{"formula": "triclinic K2BaNi3O6", "sg": "P-1, triclinic", "case": "temperature: 300", "xc": "Boltzmann equation in r2SCAN+U", "mean relative phonon linewidth at 300 K (BTE, r2SCAN+U) [%]": 2.03, "coherence fraction κC/κL at 300 K (r2SCAN+U, BTE) [%]": 14.17}
{"formula": "monoclinic Be2GeO4", "sg": "Pc, monoclinic", "case": "temperature: 300", "xc": "Boltzmann equation in r2SCAN", "directionally averaged lattice contribution to the thermal conductivity at 300 K (DFT, r2SCAN) [W/m·K]": 51.5, "lattice contribution to the thermal conductivity along the least conducting axis at 300 K, calculated by solving the BTE with the r²SCAN functional [W/m·K]": 42.76, "lattice thermal conductivity anisotropy ratio κ_max/κ_min at 300 K (BTE, r2SCAN)": 1.41, "r2SCAN Boltzmann-equation mean phonon linewidth relative to frequency at 300 K [%]": 0.40, "coherence fraction κC/(κP + κC) at 300 K from r2SCAN BTE calculations [%]": 0.00}
{"formula": "rhombohedral lead scandium antimonate", "sg": "R3, rhombohedral", "xc": "r2SCAN with the gap of HSE06, with independent particles", "k (film, λ = 193 nm)": 1.38, "n_film(193 nm)": 2.87}
{"formula": "BeGaB3O7", "sg": "P63mc", "xc": "DFT (r2SCAN)", "heat of formation [eV atom⁻¹]": -2.46}
{"formula": "tetragonal Nd2NiRh3Ge4", "sg": "P-4m2, tetragonal", "xc": "DFT (r2SCAN)", "V/N [Å^3/atom]": 17.8}
{"formula": "cubic LiNiGa2", "sg": "Fm-3m, cubic", "case": "spin-orbit: if heavy", "xc": "DFT (r2SCAN)", "ρph(300 K) along the best-conducting direction (r2SCAN, SOC-corrected where applicable) [μΩ-cm]": 7.17, "ρ_max/ρ_min over directions (r2SCAN, SOC-corrected where applicable)": 1.00, "electrical resistivity due to phonon scattering at 77 K in the Ziman approximation, using r2SCAN with any correction for spin-orbit interaction [μΩ-cm]": 1.13, "d ln ρe-ph/dT at T = 300 K (r2SCAN, SOC-corrected where applicable) [% per K]": 0.365, "Drude momentum relaxation time of electrons at 300 K in r2SCAN, with any spin-orbit coupling correction included [fs]": 12.9, "unscreened free-carrier plasma energy (r2SCAN meta-GGA, any SOC correction included) [eV]": 7.26}
{"formula": "orthorhombic Cr3SiB4", "sg": "Pmmm, orthorhombic", "xc": "DFT (r2SCAN)", "magnetic moment [μB/atom]": 0.00}
{"formula": "cubic tin telluride", "sg": "P2_13, cubic", "xc": "HSEsol", "calculated min. direct gap [eV]": 1.14, "calculated SOC-corrected band gap [eV]": 0.98, "theoretical density [g/cm3]": 6.53, "energy relative to competing phases [meV/atom]": 40, "experimental value": "SnTe (Fm-3m): band gap 0.3 eV (0 K), density 6.45 g/cm³ (298 K); SnTe (phase not stated): band gap 0.3 eV (4 K, approximate)"}
{"formula": "ScHfN2", "sg": "P63/mmc", "xc": "DFT (r2SCAN)", "second-highest principal plasma energy divided by the highest": 0.94, "fraction of incident solar radiation absorbed by a flat surface [%]": 51, "daylight transmittance at a film thickness of 10 nm [%]": 65, "Q_LSP (−ε′/ε″) at 633 nm": 0.66, "spectral reflectance at 633 nm [%]": 51, "difference in reflectivity between polarization directions at a wavelength of 633 nm [points]": 23}
{"formula": "orthorhombic Rb2Tl2HgMn5Te8", "sg": "P2_12_12, orthorhombic", "case": "temperature: 300, mass of: Hg, mass: 54.9", "xc": "Boltzmann equation in r2SCAN+rVV10, with Hg's mass set to 54.9", "remark": "without scattering by spins", "average lattice thermal conductivity at 300 K (BTE, r2SCAN) with the atomic mass of one element changed [W/m·K]": 0.25, "maximum directional κL at 300 K from the r2SCAN phonon Boltzmann transport equation with one element's mass modified [W/m·K]": 0.31, "lowest directional κL at 300 K (r2SCAN, phonon BTE, mass of one element altered) [W/m·K]": 0.16, "lattice thermal conductivity anisotropy κ_max/κ_min at 300 K with one element's mass changed (BTE, r2SCAN)": 1.97, "orientationally averaged lattice thermal conductivity κl at 300 K with monoisotopic elements and mass substitution on one species (Peierls–Boltzmann equation, r2SCAN) [W/m·K]": 0.25, "κL along a at 300 K (BTE, r2SCAN, one element's mass modified) [W/m·K]": 0.31}
{"formula": "orthorhombic BiMnGaO5", "sg": "Pbam, orthorhombic", "xc": "r2SCAN+U", "bulk modulus B0 [GPa]": 145}
{"formula": "monoclinic YBe2(BO3)2(OH)", "sg": "C2, monoclinic", "xc": "r2SCAN+rVV10", "calculated min. direct gap [eV]": 5.99}